Formula  Symmetry  System  Method  Remark  Electron effective mass m* [m_e]  experimental value
Rb₂BaCd₂S₄  No. 12  at the lattice parameters of Cs₂BaCd₂S₄  r2SCAN meta-GGA  -  0.31  -
InLiO₂  No. 194  -  DFT-LDA  -  0.32  -
Na₂SeO₄  No. 63  [010] axis strained uniaxially by +0.75%  DFT (PBEsol)  -  0.55  -
Fr₂NiH₄  No. 139  -  r2SCAN+rVV10  -  0.48  -
Y₂ScGaN₄  No. 69  -  LMBJ  doubtful  0.43  -
MgCd₂Se₃  No. 156  at the lattice parameters of MgCd₂S₃  DFT (PBEsol)  -  0.11  -
CuFeCl₃Br  No. 1  -  r2SCAN meta-GGA  -  5.92  -
NaKIn₂O₂  No. 8  -  optB88-vdW  -  0.39  -
C8H12S4  P-1  -  HSE06+D3  doubtful  2.44  -
CH8N4O4Te  P-1  -  HSE06+D3(BJ)  -  0.95  -
SeO2Cl2  Fdd2  at 8 GPa  rev-vdW-DF2  -  0.51  -
C₁₀H₂₂MnN₄O₁₆P₄  No. 2  at p = 7.5 GPa  vdW-DF-C09  doubtful  8.36  -
BaBi₂Nb₂O₉  No. 139  -  r2SCAN+D3(BJ)  -  0.45  -
ZnHfS₃  No. 148  at p = 6 GPa  mBJ  doubtful  0.84  -
Mg2AlBiO6  R3  +0.8% biaxial strain in the (0001) plane  r2SCAN meta-GGA  -  0.43  -
M-Nb₂O₅  No. 139  uniaxial ε_[110] = +2%, ε_⊥ = 0  HSE06 hybrid DFT  -  0.58  Nb2O5 (α): electron mass 4 m_e (oxygen-deficient, n-type, Seebeck effect)